Calculated properties

C9H13NO3 [P-1] by r²SCAN+rVV10 -> electron density of states mass 5.6 m_e, effective density of conduction states at 300 K 3.3e+20 per cm³, distance to the next conduction band 0.28 eV, hole mass 4.3 m_e, hole density of states mass 4.0 m_e, effective density of valence states at 300 K 2e+20 per cm³